DFT results

MACE-MPA-0 (machine-learned potential) gives Ta<sub>3</sub>NbSn<sub>2</sub>Se<sub>12</sub> [P1] (remark: doubtful: it relaxed to a cell whose proportions differ from the given one's by over 8%) a bulk modulus B<sub>0</sub> of 11 GPa.

DFT-r2SCAN predicts that NaScTe2 [P63/mmc] has a bulk modulus B<sub>0</sub> of 36 GPa.

PET-MAD-S 1.6 (machine-learned potential) gives Mo<sub>4</sub>N<sub>3</sub> [C2/m] a bulk modulus B<sub>0</sub> of 290 GPa.

PET-OMAD-S (machine-learned potential) predicts that Sc4AsSe4 [C2/m] has a bulk modulus B<sub>0</sub> of 58 GPa.

PET-MAD-S 1.6 (machine-learned potential) predicts that Ca2Au2Cu3 [C2/m] has a bulk modulus B<sub>0</sub> of 72 GPa.

PET-MAD-S 1.6 (machine-learned potential) predicts that MgSnB<sub>4</sub> [P6/mmm] has a bulk modulus B<sub>0</sub> of 140 GPa.

rVV10 gives iron(II) bromide (FeBr<sub>2</sub>) [C2/m] (remark: not the ground state) a bulk modulus B<sub>0</sub> of 26 GPa. In the lab, FeBr2 (P-3m1) shows a bulk modulus of 21.7 GPa.

DFT-r2SCAN predicts that CoPdGeSi<sub>3</sub> [R3m] has a bulk modulus B<sub>0</sub> of 146 GPa.

MACE-MPA-0 (machine-learned potential) gives Mg4Hg4TeSSe6 [Cm] a bulk modulus B<sub>0</sub> of 39 GPa.

DFT-PBEsol gives Sr<sub>2</sub>MgSn<sub>3</sub> [Cm] a bulk modulus B<sub>0</sub> of 38 GPa.

DFT-PBEsol gives BaSiOSe<sub>2</sub> [P2<sub>1</sub>2<sub>1</sub>2<sub>1</sub>] a bulk modulus B<sub>0</sub> of 30 GPa.

HISS predicts that Al<sub>13</sub>C<sub>2</sub> [R-3m] has a bulk modulus B<sub>0</sub> of 75 GPa.

DFT-HSE06 gives Ba<sub>2</sub>GaAgO<sub>4</sub> [P4/mmm] (with the lattice vectors of Ba<sub>2</sub>ScAgO<sub>4</sub>) a bulk modulus B<sub>0</sub> of 62 GPa.

MACE-MPA-0 (machine-learned potential) gives Co<sub>2</sub>Ag<sub>3</sub>Ni<sub>3</sub> [Amm2] a bulk modulus B<sub>0</sub> of 134 GPa.

DFT-r2SCAN predicts that W2CoPt2Ni [P4mm] (on the lattice of Fe2CoPt2Ni) has a bulk modulus B<sub>0</sub> of 377 GPa.

EAM (force field) predicts that FePd<sub>2</sub>PtNi<sub>4</sub> [Pmmm] has a bulk modulus B<sub>0</sub> of 172 GPa.

DFT-HSE06 gives TlHF<sub>2</sub> [P6<sub>3</sub>/mmc] a bulk modulus B<sub>0</sub> of 20 GPa.

DFT-r2SCAN gives Ba<sub>4</sub>AsS<sub>3</sub> [Pm-3m] a bulk modulus B<sub>0</sub> of 41 GPa.

SG4 predicts that rock-salt InSe [Fm-3m] (at 1.5 GPa) has a bulk modulus B<sub>0</sub> of 68 GPa. Experiment gives InSe (rock-salt, Fm-3m) a bulk modulus of 51.2 GPa (high-pressure phase, equation of state extrapolated to zero pressure, powder XRD).

MACE-MPA-0 (machine-learned potential) gives Ti<sub>4</sub>AuAsP<sub>2</sub> [P-6m2] a bulk modulus B<sub>0</sub> of 107 GPa.

PET-MAD-S 1.6 (machine-learned potential) predicts that Ba3Al2Ge2 [Immm] has a bulk modulus B<sub>0</sub> of 38 GPa.

MACE-MPA-0 (machine-learned potential) predicts that Na6PO5Br [F-43m] has a bulk modulus B<sub>0</sub> of 44 GPa.

PET-OMat-S (machine-learned potential) gives Cr<sub>5</sub>Co [Cmmm] a bulk modulus B<sub>0</sub> of 194 GPa.

PET-OMat-S (machine-learned potential) predicts that TaB<sub>12</sub> [Fm-3m] has a bulk modulus B<sub>0</sub> of 245 GPa.

DFT-r2SCAN gives LuGe<sub>3</sub> [Cmcm] (with the lattice vectors of TiGe<sub>3</sub>) a bulk modulus B<sub>0</sub> of 152 GPa.

vdW-DF2 gives PtCuO2 [P2/m] (on the lattice of PtAgO2) a bulk modulus B<sub>0</sub> of 56 GPa.

SevenNet-0 (machine-learned potential) gives MoTi<sub>2</sub>NbN<sub>4</sub> [R3m] a bulk modulus B<sub>0</sub> of 252 GPa.

PET-OMat-S (machine-learned potential) predicts that BeIn<sub>2</sub>SiN<sub>4</sub> [I-42m] has a bulk modulus B<sub>0</sub> of 154 GPa.

DFT-r2SCAN predicts that Mn3Pd4 [C2/m] (remark: not the ground state) has a bulk modulus B<sub>0</sub> of 134 GPa.

PET-OMat-S (machine-learned potential) gives TiNbCo<sub>5</sub>Al [Pmm2] a bulk modulus B<sub>0</sub> of 187 GPa.

PET-OMat-S (machine-learned potential) gives Na<sub>2</sub>LiNiH<sub>6</sub> [Fm-3m] a bulk modulus B<sub>0</sub> of 41 GPa.

DFT-r2SCAN predicts that La<sub>3</sub>In<sub>4</sub>Ge<sub>2</sub> [C2/m] has a bulk modulus B<sub>0</sub> of 57 GPa.